First-principles data

1. RbK2Cu3P2 (space group No. 166), +2.25% [11-20] uniaxial strain: r²SCAN (remark: doubtful) CBM effective mass 0.41 m0
2. SnPb3O6 (space group No. 146): optPBE-vdW CBM effective mass 0.70 m0
3. C24H15BiF6O8S8 (space group No. 2): LDA CBM effective mass 2.40 m0
4. C2H7N3O2 (space group No. 2), pressurized to 1 GPa: r2SCAN+D4 CBM effective mass 3.02 m0
5. Hf2Ni2AlAs (space group No. 122), uniaxial strain ∥ [001]: +2%, transverse dimensions constant: r2SCAN+rVV10 (remark: doubtful) CBM effective mass 0.53 m0
6. Lu8O8H7F (space group No. 160), pressurized to 10 GPa: PBEsol CBM effective mass 0.83 m0
7. dizinc pyrophosphate (space group No. 14): r²SCAN CBM effective mass 0.43 m0
8. MgHg2S3 (space group Cc): PBEsol CBM effective mass 0.09 m0
9. BaCu2O2 (space group No. 141), uniaxial strain ∥ [100]: +2%, transverse dimensions constant: r²SCAN CBM effective mass 0.37 m0
10. KMgIrCl6 (space group No. 149), in the RbMgIrCl6 lattice: r²SCAN (remark: doubtful) CBM effective mass 5.93 m0
11. CsLuO2 (space group No. 166): r²SCAN CBM effective mass 0.43 m0
12. CO2 (space group P42/mnm), at 2 GPa: SCAN+rVV10 CBM effective mass 0.83 m0
13. SrCaTi4O10 (space group P1), -3% biaxial strain in the (100) plane: WC CBM effective mass 1.12 m0
14. copper cadmium germanium sulfide (space group No. 39): r²SCAN CBM effective mass 0.13 m0
15. guanajuatite (dibismuth triselenide), -1.5% [010] uniaxial strain: r²SCAN CBM effective mass 0.27 m0 [experiment: unstrained Bi2Se3 (R-3m): electron mass 0.16 m_e (density-of-states, from transport, extrapolated to band edge)]
16. MgTiO3 (space group P4mm): r2SCAN+rVV10 (remark: doubtful) CBM effective mass 1.01 m0
17. Sr2NiH4 (space group I4/mmm): r²SCAN CBM effective mass 0.31 m0
18. C8H20Cl4Se2Sn (space group No. 14), pressurized to 0.5 GPa: r2SCAN+D3(BJ) CBM effective mass 1.77 m0
19. C6H14N4O4Se2 (space group No. 2): r2SCAN+D3(BJ) (remark: doubtful) CBM effective mass 4.04 m0
20. Li2UF8 (space group No. 139): PBEsol (remark: doubtful) CBM effective mass 8.85 m0
21. C12H12N2Te2 (space group No. 2), pressurized to 2 GPa: HSE06+D3(BJ) CBM effective mass 0.86 m0
22. Al2TeO6 (space group P-31m), +3% biaxial strain in the (11-20) plane, other dimensions held: HSE06 CBM effective mass 0.30 m0
23. TeSe3O (space group P1), +3% biaxial strain in the (001) plane: TASK (remark: doubtful) CBM effective mass 1.12 m0
24. Ag2B2SSe3 (space group No. 1), P1 site ordering, fraction of unlike pairs = 50%: r²SCAN CBM effective mass 0.37 m0
25. monoclinic Ba2BiTaO6, under biaxial strain of +1.5% in the (010) plane: HSE06 CBM effective mass 0.49 m0
26. magnesium aluminium oxide (space group No. 160), -1.2% [11-20] uniaxial strain: PBEsol CBM effective mass 0.41 m0
27. Cs2HgTe2 (space group No. 12): AM05 CBM effective mass 0.35 m0
28. LiAlHf2O6 (space group Pmm2): r²SCAN CBM effective mass 0.51 m0
29. CdHg2Zn2S5 (space group No. 160): r2SCAN-L CBM effective mass 0.10 m0
30. Li2MgZnN2 (space group R3m): PBEsol+SOC CBM effective mass 0.19 m0
31. CClN (space group No. 107), pressurized to 4.5 GPa: r²SCAN CBM effective mass 1.08 m0
32. B7P2AsSb4 (space group No. 160): r²SCAN CBM effective mass 0.40 m0